DFT results

Formula	Space group	Case	Method	Remark	Result	lab value
CeCo2Ni2Si	Cccm	-	r2SCAN	the magnetic order is undecided	site magnetic moment (max.) 1.32 μB; saturation magnetization 0.00 T; absolute spin polarisation at the Fermi level 0.0 %; energy of the lowest non-ferromagnetic order relative to the ferromagnetic state -4 meV per magnetic atom	-
NaMn4O8	P2	-	r²SCAN+U	the magnetic order is undecided	magnetization M 0.00 μB/atom	-
α-NaFeO2-type SrHfN2	-	compare: structure	PBE	-	PBE band gap 0.32 eV	-
MnCoPt2	P4/mmm	-	r²SCAN+rVV10	-	calculated density 15.06 g/cm³; energy above the convex hull of competing phases 39 meV/atom; cohesive energy (E_coh) 5.60 eV/atom; N(EF) 0.39 per eV per atom	-
HfSbNS	P-1	-	PBE	-	magnetization M 0.00 μB/atom	-
tungsten dinitride	P-6m2	-	HSE06	-	calculated minimum vertical gap between the valence and conduction bands 1.99 eV	-
Pd6Ge2P	P-6	-	r2SCAN	-	ΔHf -0.51 eV/atom	-
RuBeSi	I4mm	-	PBE	-	bulk modulus K 216 GPa	-
LiCo3O5	P-1	-	r²SCAN+U	-	site magnetic moment (max.) 2.60 μB; saturation magnetization 0.00 T; energy of the lowest non-ferromagnetic order relative to the ferromagnetic state -2 meV per magnetic atom	-
Fe3CoN	Pm-3m	-	r2SCAN	-	magnetization M 1.98 μB/atom	-
HfCCl	C2/m	-	r²SCAN+rVV10	-	magnetization M 0.00 μB/atom	-
silver carbonate	P1	-	r²SCAN+D4	-	calculated band gap 0.85 eV	Ag2CO3 (monoclinic, P21/m): band gap = 2.5 eV
TiTaC2	R-3m	-	r2SCAN	-	shear modulus of elasticity 223 GPa; Young's modulus (Y) 536 GPa	-
Ni5O8	R-3m	-	r²SCAN+U	-	calculated minimum vertical gap between the valence and conduction bands 1.35 eV	-
TiCrAs	P4/nmm	-	r2SCAN	-	calculated density 6.47 g/cm³; energy above the convex hull of competing phases 59 meV/atom; cohesive energy (E_coh) 4.33 eV/atom; N(EF) 0.60 per eV per atom	-
LaSc3S6	C2/m	-	r2SCAN	-	ΔHf -2.28 eV/atom	-